Within r2SCAN molecular dynamics, the recoil ejection of In from the surface of bare In0.5Ga0.5As(110) (kick 50° from the outward normal at a random open azimuth to the In atom, which has 3 In-As bonds to the surface and lies 0.71 Å below the highest atom, 1.46 nm² cell at 0 K, one trajectory after a recoil of 9.646 eV) (remark: may be off, as the trajectory didn't conserve energy well) is found to have a normal translational energy En of In at time 164.8 fs of 2.06 eV, a normal translational energy En of In at time 193.19 fs of 1.56 eV, a normal translational energy En of In at time 228.95 fs of 1.02 eV and a normal translational energy En of In at time 269.92 fs of 0.75 eV.